DFT results

According to r2SCAN, Zr2V3Ni [P63/mmc] has a formation energy from the elements of -0.1 eV/atom.
According to r2SCAN+rVV10, the lanthanum indium antimonide La2InSb4 [P-4m2] has a formation energy from the elements of -0.9 eV/atom.
According to r2SCAN+rVV10, BaNiS2 [P4/nmm] has a formation energy from the elements of -1.5 eV/atom.
At the r2SCAN level, ScIrSi2 [Pnma] shows a formation energy from the elements of -0.8 eV/atom.